Calculated properties

According to PET-MAD-S 1.6 (machine-learned potential), TiSiC2 in P-4m2 has an E_f of -0.21 eV atom⁻¹.
At the DFT-PBEsol level, Ta3VPd4 in No. 107 shows an E_f of -0.31 eV atom⁻¹.
At the hybrid DFT (HSE06) level, Cd4MnSe2Te3 in Imm2 (remark: not the ground state) shows an E_f of -0.68 eV atom⁻¹.
At the MS0 level, In2Ga5N4As3 in No. 8 (remark: doubtful: it includes the strain energy of another functional's geometry) shows an E_f of -0.09 eV atom⁻¹.